formula, symmetry, case, method, result
GeBiTe₂, #166, -, DFT (PBEsol), cell volume per atom 28.5 Å^3/atom
C40 VSi₂, -, "Ti_{V} defect, 11.1% Ti", DFT (r2SCAN), unit-cell parameter a 4.552 Å; lattice parameter c 6.350 Å; average of the 10 shortest interatomic distances from the doping site 2.603 Å; volumetric strain based on volume per atom 1.217 %